DFT results

r2SCAN ΔSCF on r2SCAN+rVV10 geometries predicts that a surface Ru atom (bonded to 6 Al and 4 Ru, and to P of the adsorbate; 0.1 Å above the adsorbate-free surface's top heavy atom) beside intact adsorbed PH3 on clean RuAl(110) surface (surface coverage 1.00 nm⁻²) (remark: its lab check passed, but had no case like this; at best metastable, as a reacted form is lower) has a core-level Ru 3d5/2 binding-energy shift (relative to the substrate's own line) of 0.28 eV, an initial-state part of the Ru 3d5/2 shift (relative to the substrate's own line) of 0.25 eV and a final-state (screening) part of the Ru 3d5/2 shift (relative to the substrate's own line) of 0.03 eV.